Relaxed structures from a DFT study of these cases:
- bulk polar (Pca21) Hf0.5Zr0.5O2; ordered alloy, stress-free
- bulk rock-salt TiN; stress-free
- a shorted capacitor of polar (Pca21) Hf0.5Zr0.5O2 (001) between Ti-ended TiN(111) electrodes; 8 cation planes thick, ordered alloy, rock-salt TiN strained to fit the film, abrupt single-domain model

They can include metastable forms, forms that only their symmetry keeps from distorting, and reference structures, such as a clean host or a free molecule. Many lattices were held, and may come from another functional. Learned potentials proposed many of the starting structures, and made any amorphous part.

A periodic stack of film and electrode (24 Hf, 30 N, 96 O, 10 Pt, 30 Ti and 24 Zr atoms), relaxed in r2SCAN+rVV10 with its third lattice vector free:
214
Lattice="5.2453 0 0 0.0046 15.1053 0 0.3537 6.6757 30.3283" pbc="T T T"
Zr 2.522 2.463 0.029
Hf 5.152 4.975 0.017
Zr 2.489 7.566 -0.003
Hf 5.187 9.955 0.081
Zr 2.547 12.594 0.086
O 3.427 5.893 0.603
O 0.776 1.524 0.679
O 0.796 6.623 0.694
O 3.438 10.958 0.75
O 3.399 0.803 0.774
O 0.797 11.599 0.77
O 4.08 3.484 1.071
O 1.444 3.946 1.068
O 4.089 8.545 1.111
O 1.452 8.987 1.231
O 4.1 13.589 1.215
O 1.425 13.991 1.154
Hf 0.202 2.545 2.47
Zr 2.832 4.915 2.467
Hf 0.233 7.608 2.522
Hf 0.22 12.64 2.549
Zr 2.842 9.96 2.563
Zr 2.844 14.974 2.561
O 1.968 1.609 3.128
O 4.61 5.878 3.106
O 1.988 6.634 3.127
O 4.611 0.859 3.195
O 4.64 10.903 3.182
O 2.006 11.69 3.17
O 3.901 3.526 3.67
O 1.257 3.949 3.668
O 3.926 8.542 3.719
O 1.271 14.023 3.749
O 1.281 8.98 3.759
O 3.926 13.583 3.762
Zr 2.493 2.556 5.019
Hf 5.118 4.893 4.996
Zr 2.496 7.587 5.054
Hf 5.125 9.928 5.057
Zr 2.499 12.628 5.08
Hf 5.12 14.969 5.059
O 3.344 5.837 5.601
O 0.704 6.627 5.629
O 3.334 10.868 5.631
O 3.333 15.915 5.629
O 0.716 1.597 5.654
O 0.706 11.666 5.668
O 4.059 3.51 6.231
O 1.41 3.954 6.228
O 4.053 8.539 6.268
O 1.408 8.978 6.279
O 4.055 13.584 6.287
O 1.407 14.023 6.283
Hf 0.218 2.578 7.539
Zr 2.839 4.907 7.545
Hf 0.216 7.606 7.559
Zr 2.838 9.939 7.579
Hf 0.217 12.644 7.574
Zr 2.842 14.983 7.58
O 4.631 5.859 8.14
O 2.008 6.666 8.109
O 2.012 11.705 8.13
O 2.006 16.74 8.13
O 4.636 10.892 8.155
O 4.64 15.938 8.151
O 3.931 3.514 8.773
O 1.284 3.961 8.772
O 3.933 8.544 8.795
O 1.285 8.988 8.799
O 3.935 13.588 8.803
O 1.291 14.028 8.804
Zr 2.498 2.565 10.074
Hf 5.114 4.894 10.061
Zr 2.49 7.595 10.09
Hf 5.114 9.926 10.081
Zr 2.496 12.629 10.095
Hf 5.124 14.966 10.077
O 3.316 5.821 10.612
O 0.683 6.655 10.633
O 3.313 10.854 10.62
O 0.685 11.692 10.642
O 3.329 15.9 10.626
O 0.704 16.722 10.652
O 4.046 3.508 11.311
O 1.403 3.962 11.299
O 4.036 8.539 11.319
O 1.39 8.995 11.32
O 4.051 13.58 11.318
O 1.4 14.031 11.327
Zr 2.843 4.917 12.593
Hf 0.215 7.607 12.585
Zr 2.838 9.94 12.604
Hf 0.223 12.635 12.587
Zr 2.861 14.97 12.595
Hf 0.24 17.686 12.57
O 4.675 5.81 13.092
O 2.045 6.716 13.057
O 4.674 10.844 13.09
O 2.048 11.749 13.071
O 4.686 15.902 13.125
O 2.058 16.768 13.095
O 3.972 3.491 13.847
O 1.305 3.968 13.821
O 3.944 8.52 13.84
O 1.294 9.006 13.843
O 3.959 13.565 13.832
O 1.324 14.037 13.857
Hf 5.095 4.919 15.067
Zr 2.454 7.588 15.084
Hf 5.075 9.928 15.071
Zr 2.476 12.601 15.086
Hf 5.133 14.971 15.062
Zr 2.526 17.65 15.059
O 3.223 5.735 15.418
O 0.593 6.745 15.442
O 3.219 10.77 15.419
O 0.603 11.767 15.46
O 3.304 15.832 15.509
O 0.689 16.777 15.526
O 1.368 3.987 16.316
O 4.015 13.544 16.328
O 3.942 8.518 16.383
O 1.295 9.031 16.385
O 1.331 14.087 16.456
O 3.991 18.565 16.456
Zr 2.793 4.928 17.504
Hf 5.432 12.599 17.492
Zr 2.942 14.914 17.537
Hf 0.337 17.688 17.486
Hf 5.412 7.637 17.551
Zr 2.784 9.915 17.577
O 4.689 5.734 17.681
O 2.038 6.764 17.675
O 4.671 10.783 17.7
O 2.098 11.866 17.689
O 4.725 15.913 17.818
O 2.121 16.736 17.829
Pt 4.603 5.43 19.732
Pt 4.003 8.412 19.724
Pt 1.37 9.121 19.737
Pt 2.008 12.198 19.743
Pt 4.174 13.744 19.689
Pt 1.42 18.897 19.683
Pt 2.035 6.539 19.762
Pt 4.673 11.005 19.784
Pt 4.723 16.429 19.838
Pt 2.102 16.236 19.855
N 4.592 5.021 21.7
N 1.96 6.532 21.746
N 1.978 12.546 21.725
N 1.986 15.561 21.729
N 4.608 17.073 21.725
N 4.579 8.035 21.838
N 1.963 9.55 21.843
N 4.592 11.049 21.772
N 4.584 14.046 21.804
N 1.95 18.601 21.772
Ti 2.832 5.001 22.575
Ti 5.442 6.544 22.65
Ti 5.48 12.561 22.638
Ti 5.465 15.556 22.633
Ti 2.83 17.104 22.609
Ti 2.855 8.057 22.706
Ti 5.483 9.526 22.697
Ti 2.831 11.031 22.679
Ti 2.87 14.065 22.682
Ti 5.464 18.595 22.651
N 3.694 6.507 24.008
N 1.085 8.027 24.033
N 3.714 9.553 24.045
N 1.094 11.062 24.04
N 3.713 12.551 24.037
N 1.099 14.058 24.013
N 3.722 15.562 23.999
N 1.103 17.069 23.98
N 3.729 18.594 23.957
N 1.082 20.122 23.991
Ti 1.957 6.508 25.199
Ti 4.59 8.036 25.246
Ti 4.585 11.057 25.248
Ti 1.989 15.582 25.203
Ti 4.584 17.064 25.184
Ti 1.988 18.604 25.184
Ti 4.561 20.133 25.187
Ti 1.96 9.544 25.268
Ti 1.974 12.561 25.251
Ti 4.608 14.052 25.26
N 5.424 6.517 26.414
N 2.819 8.021 26.432
N 2.835 14.06 26.442
N 5.463 15.569 26.425
N 2.872 17.089 26.356
N 5.487 18.59 26.364
N 2.826 20.105 26.378
N 5.483 9.556 26.454
N 2.859 11.037 26.483
N 5.45 12.561 26.456
Ti 3.626 6.497 27.547
Ti 3.762 9.482 27.547
Ti 1.112 11.089 27.536
Ti 3.67 15.603 27.547
Ti 1.157 17.067 27.468
Ti 3.727 18.572 27.451
Ti 1.091 20.12 27.488
Ti 1.023 8.01 27.554
Ti 3.719 12.559 27.604
Ti 1.107 14.073 27.594
O 4.668 17.132 28.628
O 2.049 18.625 28.638
O 1.777 6.433 28.819
O 4.582 7.91 28.766
O 1.789 15.676 28.905
O 4.456 20.164 28.869
Hf 5.438 21.675 30.299

A periodic stack of film and electrode (24 Hf, 30 N, 96 O, 10 Pt, 30 Ti and 24 Zr atoms), relaxed in r2SCAN+rVV10 with its third lattice vector free:
214
Lattice="5.2453 0 0 0.0046 15.1053 0 2.1518 1.8825 30.9921" pbc="T T T"
O 3.529 11.055 0.448
O 3.361 0.816 0.545
O 1.121 6.319 0.518
O 0.749 1.398 0.719
O 3.785 6.072 0.681
O 1.443 8.839 0.823
O 4.083 3.552 1.13
O 1.458 3.852 1.141
O 1.01 11.328 1.211
O 1.378 13.855 1.157
O 4.013 8.678 1.301
O 4.041 13.588 1.265
Hf 0.168 7.367 2.027
Zr 2.598 10.143 2.211
Zr 2.815 4.984 2.311
Hf 5.402 2.532 2.38
Zr 2.726 14.997 2.375
Hf 5.385 12.646 2.523
O 1.866 6.565 3.1
O 4.452 0.945 3.199
O 1.872 1.568 3.188
O 4.469 6.06 3.238
O 4.246 11.149 3.191
O 0.762 8.782 3.496
O 1.636 11.458 3.563
O 3.749 3.643 3.651
O 1.106 3.941 3.665
O 1.121 14.038 3.711
O 3.338 8.999 3.806
O 3.708 13.716 3.768
Zr 2.309 7.657 4.826
Hf 4.952 10.001 4.78
Zr 2.39 2.63 4.918
Hf 5.005 4.959 4.915
Zr 2.362 12.658 5.024
Hf 4.982 15.032 4.962
O 0.637 1.573 5.748
O 3.265 6.004 5.692
O 3.274 0.975 5.752
O 0.65 6.556 5.793
O 3.336 11.098 5.851
O 0.616 11.601 5.873
O 3.961 3.63 6.2
O 1.318 3.945 6.213
O 3.971 8.668 6.205
O 1.318 8.997 6.15
O 3.967 13.733 6.297
O 1.304 14.032 6.257
Zr 2.654 5.029 7.408
Hf 5.295 7.687 7.413
Zr 2.661 10.019 7.421
Hf 5.286 2.624 7.458
Hf 5.281 12.659 7.496
Zr 2.66 15.059 7.476
O 1.758 1.605 8.27
O 4.379 6.082 8.297
O 1.748 6.624 8.318
O 1.762 11.653 8.33
O 4.362 1.038 8.358
O 4.354 11.104 8.405
O 3.687 3.684 8.719
O 1.054 3.968 8.747
O 3.701 8.7 8.769
O 1.055 9.003 8.757
O 3.68 13.752 8.813
O 1.05 14.037 8.797
Hf 4.986 5.006 9.945
Zr 2.382 2.595 9.979
Zr 2.375 7.662 9.98
Hf 4.982 10.014 10.009
Zr 2.364 12.676 10.015
Hf 4.957 15.042 10.025
O 5.851 1.584 10.787
O 3.293 6.053 10.844
O 5.919 6.563 10.922
O 3.286 11.055 10.899
O 5.902 11.61 10.873
O 3.281 1.016 10.959
O 3.968 3.676 11.225
O 1.327 3.942 11.288
O 4.001 8.67 11.341
O 1.362 8.976 11.334
O 1.323 14.018 11.333
O 3.962 13.713 11.356
Hf 5.263 2.628 12.474
Zr 2.666 4.989 12.487
Hf 5.351 7.67 12.549
Hf 5.314 12.669 12.545
Zr 2.714 10.028 12.571
Zr 2.648 14.994 12.641
O 1.66 1.576 13.216
O 4.466 11.005 13.429
O 1.805 11.666 13.418
O 4.391 6.092 13.46
O 1.758 6.565 13.502
O 4.232 1.174 13.658
O 3.751 3.68 13.716
O 1.128 3.9 13.825
O 0.999 14.055 13.844
O 3.794 8.641 13.903
O 1.175 8.99 13.901
O 3.794 13.577 13.864
Zr 2.486 2.369 14.898
Hf 5.068 4.936 14.986
Zr 2.412 7.643 15.133
Hf 4.997 9.964 15.105
Zr 2.289 12.815 15.097
Hf 4.703 14.989 15.172
O 6.108 1.293 15.995
O 6.351 6.211 16.146
O 3.669 11.302 16.081
O 6.277 11.321 16.122
O 3.84 3.808 16.155
O 3.736 6.308 16.195
O 1.221 3.678 16.38
O 3.785 8.821 16.44
O 6.375 8.781 16.43
O 6.108 13.793 16.353
O 3.63 1.326 16.472
O 3.611 13.766 16.602
Zr 2.14 15.193 17.206
Hf 5.029 2.641 17.392
Zr 2.465 5.002 17.397
Hf 5.086 7.414 17.371
Hf 4.978 12.359 17.424
Zr 2.433 10.118 17.512
O 5.956 1.328 18.727
O 3.308 2.995 18.676
O 5.892 10.728 18.685
O 3.296 11.985 18.714
O 5.847 13.557 18.895
O 3.197 15.069 18.97
Ti 1.581 2.998 19.989
Ti 4.103 4.494 19.973
Ti 1.456 6.055 19.994
Ti 4.148 10.543 20.042
Ti 4.079 1.493 20.073
Ti 4.049 7.52 20.059
Ti 1.409 9.108 20.063
Ti 1.523 12.059 20.088
Ti 4.073 13.562 20.124
Ti 1.441 15.075 20.148
N 4.987 3 21.129
N 2.349 4.527 21.132
N 4.955 6.034 21.107
N 2.302 7.558 21.112
N 2.344 1.491 21.193
N 4.937 9.032 21.17
N 2.356 10.545 21.203
N 4.988 12.062 21.205
N 2.342 13.571 21.245
N 4.946 15.074 21.224
Ti 5.818 4.523 22.309
Ti 3.201 6.004 22.338
Ti 5.831 7.531 22.343
Ti 5.833 1.511 22.373
Ti 3.183 3.02 22.352
Ti 3.213 9.036 22.355
Ti 5.818 10.537 22.414
Ti 3.215 12.053 22.413
Ti 5.858 13.557 22.419
Ti 3.241 15.093 22.414
N 4.082 4.524 23.525
N 6.699 6.018 23.535
N 4.082 1.511 23.566
N 6.715 3.016 23.559
N 4.08 7.521 23.553
N 6.696 9.039 23.567
N 4.108 10.55 23.605
N 6.725 12.049 23.608
N 4.094 13.572 23.6
N 6.707 15.101 23.595
Ti 4.955 3.008 24.873
Ti 2.324 4.519 24.927
Ti 4.964 6.052 24.91
Ti 2.317 7.561 24.904
Ti 4.943 9.042 24.991
Ti 2.366 10.534 24.99
Ti 5.008 12.078 25.012
Ti 2.337 13.551 25.002
Ti 5.017 15.052 25.001
Ti 2.35 16.596 24.972
N 3.262 3.022 25.796
N 5.8 4.526 25.786
N 3.198 6.024 25.774
N 5.84 7.528 25.823
N 3.197 9.016 25.769
N 5.858 13.56 25.816
N 3.224 15.089 25.797
N 5.813 16.627 25.826
N 5.876 10.544 25.88
N 3.235 12.061 25.867
Pt 2.408 3.044 27.599
Pt 5.824 5.063 27.711
Pt 3.223 5.585 27.718
Pt 3.288 15.535 27.717
Pt 5.896 16.073 27.743
Pt 5.023 7.782 27.785
Pt 6.37 10.501 27.842
Pt 3.149 12.626 27.778
Pt 2.346 8.001 28.336
Pt 3.827 10.111 28.282
O 3.243 5.202 29.695
O 5.89 5.491 29.686
O 3.249 13.132 29.726
O 5.972 15.525 29.712
O 3.344 15.987 29.681
O 6.414 10.496 29.841
Hf 2.133 6.596 30.675
Zr 4.865 9.472 30.745
Zr 4.495 14.54 30.658
Zr 4.677 4.446 30.911
Hf 7.36 11.946 30.892
Hf 7.225 16.689 30.959
